amorphous InGaZnO4 (cooled at 270 K/ps), In atom (neighbours O at 2.03, 2.18, 2.19, 2.20, 2.23 and 2.28 Å; nearest metal Ga at 3.11 Å; 4.41 Å from the defect) at an O vacancy holding one H (charge 0; as H on metal; the missing O was bonded to 2 In and 1 Ga; nearest metals In at 2.0 Å, Zn at 2.2 Å, Zn at 2.6 Å, Zn at 2.7 Å and Ga at 2.9 Å); HSE06 on r2SCAN geometries (remark: not checked against measurements; a learned potential made the glass; it may ionize in a larger cell; this method's Ga and In couplings were 30 to 70% too small in two measured radicals; the isotropic part lacks core polarization); isotropic ¹¹⁵In hyperfine coupling: 105 MHz; principal ¹¹⁵In hyperfine value (smallest in size): 102 MHz; principal ¹¹⁵In hyperfine value (middle in size): 102 MHz; principal ¹¹⁵In hyperfine value (largest in size): 111 MHz